First-principles data

Within HSE06 hybrid DFT, MgS [P42/mnm] (+2% biaxial strain in the (110) plane) is found to have a calculated minimum vertical band gap of 4.268 eV.
Within N12, Zr$_{3}$S$_{4}$Te$_{2}$ [P$\bar{3}$m1] is found to have a mean density of states in a window of roughly ±0.2 eV centred on E$_{F}$ of 0.280 states/eV per atom.
Within r2SCAN meta-GGA, NiNbGe [P6$_{3}$mc] (at the lattice parameters of ZrNiGe) is found to have a mean density of states in a window of roughly ±0.2 eV centred on E$_{F}$ of 0.593 states/eV per atom, a direction-averaged Drude plasma frequency of 2.568 eV, a bare in-plane plasma frequency ω$_{p}$,ab of 1.423 eV, a c-axis unscreened plasma energy of 3.966 eV, a ρ × λ (directional average) of 22.67 10⁻¹⁶ Ω m² and a ρλ perpendicular to the c-axis of 71.08 10⁻¹⁶ Ω m².
Pt$_{3}$SrO$_{6}$ [Cmmm] was studied in DFT (PBEsol), where its Debye temperature from elastic wave velocities equals 344.4 K.
PtNaPS$_{4}$ [I4/mcm] was studied in DFT (PBEsol) (remark: without LO-TO splitting), where its top zone-centre optical mode equals 572 cm⁻¹.
HfBa$_{2}$O$_{4}$ [I4/mmm] was studied in r2SCAN meta-GGA, where its crystal density equals 7.339 g/cm^3, its average distance from each atom to its closest neighbor equals 2.250 Å, its cell parameter a equals 4.166 Å, its unit-cell edge length c equals 13.48 Å and its mean Hf-site bond distance (CN = 6) equals 2.090 Å.
Within r2SCAN meta-GGA, Zn$_{3}$PbSe$_{2}$Te$_{2}$ [Cm] is found to have a volume of 29.2 Å^3/atom.
Within r2SCAN meta-GGA, Ga$_{2}$InP$_{3}$ [I$\bar{4}$m2] (P = 4 GPa) is found to have a change in cell volume of -4.380 %.